DFT results

## Mg1 Na2 Si1 [No. 216]
AMSET without the carriers' screening of phonons (r2SCAN's bands fitted to HSE06's, with spin-orbit coupling) results
mobility of holes at 600 K by AMSET: 37 cm²/(V s)
peak power factor with holes at 600 K by AMSET: 53.6 μW/(cm K²)
Seebeck coefficient with 10¹⁹ holes per cm³ at 600 K by AMSET: 456 μV/K
peak figure of merit with holes at 600 K for an assumed lattice: 1.43
mobility of holes at 600 K by AMSET along the second-best axis: 37 cm²/(V s)
rate at which polar phonons scatter holes in the pure crystal at 600 K: 84.5 per ps